Calculated properties

DFT (r2SCAN) run on hP12-WB₂, isolated Cu solute atom (remark: it replaces W) finished: heat of solution ΔH_sol at the solubility limit = 1.16 eV, solute misfit volume = -0.6 Å³ per solute atom
DFT (r2SCAN) run on CoPd2Pt (P4mm), (100) surface, ending in half a plane of CoPd over PdPt finished: direction-averaged surface stress (tensile positive) = 1.5 N/m
r2SCAN+rVV10 run on CaBi₂ (Cmcm, No. 63), (110) surface, terminated by Ca over Bi finished: surface relaxation Δz of the outer Ca atoms (relative to the slab center, outward positive) = -0.31 Å
r2SCAN+rVV10 with HSE06 band edges run on AgCdAlTe3 (Cm), F on Te's site, site 2a at 0.5 0 0.26 finished: (+/-) CTL above the VBM = 0.78 eV, (+/-) CTL below the CBM = 0.55 eV
r2SCAN with HSE06 band edges run on Sr₂InTaO₆ (C2/m, No. 12), Co(Ta) finished: no. of unpaired e⁻ (charge +3) = 5, no. of unpaired e⁻ (charge +2) = 4, no. of unpaired e⁻ (charge +1) = 3, no. of unpaired e⁻ (charge 0) = 2, no. of unpaired e⁻ (charge -1) = 1, no. of unpaired e⁻ (charge -3) = 3
DFT (r2SCAN) run on NiRhCuZn (F-43m), neutral Cu vacancy, Cu-rich finished: formation enthalpy = 0.29 eV
r2SCAN with HSE06 band edges run on Rb₃AuGe₄ (Pmmn, No. 59), Sb(Ge), site 4f at 0.55 0.25 0.56, in the growth that favours it most (remark: further charges may be stable) finished: formation energy ΔEf with the Fermi level at the center of the bandgap = 0.51 eV
hybrid DFT (HSE06) run on β-K2SO4-type Ba₂SiO₄, (001) surface, terminated by Ba over 2 O, from the bulk band edges finished: electron affinity (EA) = -1.38 eV
r2SCAN+rVV10 run on Nd2(C2O4)3·6H2O (P-1), (01-1) surface, ending in half a plane of C2H4 over O finished: surface relaxation Δz of the outer C atoms (relative to the slab center, outward positive) = 0.22 Å
r2SCAN+rVV10 with HSE06 band edges run on InSe₃ (P1, No. 1), O(Se), site 1a at 0.56 0.9 0.86 (remark: further charges may be stable) finished: (+/0) CTL above the VBM = 0.15 eV, (+/0) CTL below the CBM = 1.26 eV, (0/2-) CTL above the VBM = 0.90 eV, (0/2-) CTL below the CBM = 0.50 eV
r2SCAN with HSE06 band edges run on Cu2ZnSnS4 (I-42m) finished: p-type pinning level above the valence band edge = 0.18 eV, n-type doping limit (E_CBM − EF) = 0.39 eV
r2SCAN+rVV10 run on Ba₂O (P4/nmm, No. 129), (001) surface, terminated by Ba over O finished: surface relaxation Δz of the outer Ba atoms (relative to the slab center, outward positive) = -0.06 Å
r2SCAN with HSE06 band edges run on cooperite (PtS), Sᵢ finished: emission linewidth at 300 K for electron capture by the +1 charge state = 0.29 eV
DFT (r2SCAN) run on TiCuIn (Cmcm, No. 63), (110) surface, terminated by In over Cu finished: WF = 4.36 eV
DFT (r2SCAN) run on LaPt4In (F-43m), (111) surface, ending in half a plane of In over 3 Pt finished: WF = 4.44 eV
r2SCAN with HSE06 band edges run on Cs₃ZnH₅ (I4/mcm, No. 140), Hᵢ, in equilibrium with the phases into which the crystal would decompose finished: energy of formation for net charge +1 with the electron chemical potential at the VBM = -0.67 eV, energy of formation for net charge 0 with the electron chemical potential at the VBM = 1.98 eV, energy of formation for net charge -1 with the electron chemical potential at the VBM = 4.03 eV